CCSD(T)//PBE0-D3(BJ) predicts that the gas-phase reaction Ca(OtBu)2 → Ca(OH)(OtBu) + Me2C=CH2 (remark: not checked against measurements) has an activation enthalpy at 298 K (one step) of 263.7 kJ/mol. PBEsol on HSE06 geometries gives an iron interstitial defect in β-silicon nitride (space group No. 176) (charge -2, spin 1, about Cs symmetry, nucleus: Si with 4 N at 1.71 to 1.79 Å and 1 Fe at 2.35 Å, 2.35 Å from the atom with the most spin) a net spin on the atom (in its Voronoi cell) of -0.013 electrons. PBEsol predicts that La,Ta-codoped polar orthorhombic ZrO₂ (Pca2₁) with 12.5% La and 12.5% Ta on the cation sites (zero stress, one Zr₂₄La₄Ta₄O₆₄ special quasirandom structure (SQS)) (remark: not checked against measurements; the polar phase is strongly distorted) has a mean optical permittivity of 5.46. r2SCAN+rVV10 predicts that aluminum-doped Ga₀.₇₅Sc₀.₂₅N, rocksalt phase, doping level 50% of cation sites (zero stress, one Al₂₄Sc₁₂Ga₁₂N₄₈ special quasirandom structure (SQS)) (remark: this method missed its lab check) has an energy relative to the wurtzite phase of 279.6 meV per formula unit.